First-principles data

With r2SCAN+rVV10, we obtain for Sc2BiTe (space group #57) a reflectance (450 nm) of 36 %, a reflectance (550 nm) of 39 %, a reflectance (633 nm) of 37 % and a reflectance (650 nm) of 37 %.
Calculations on SrIrZnGa (space group R3m) with r²SCAN yield a reflectance (450 nm) of 51 %, a reflectance (550 nm) of 53 %, a reflectance (633 nm) of 58 % and a reflectance (650 nm) of 59 %.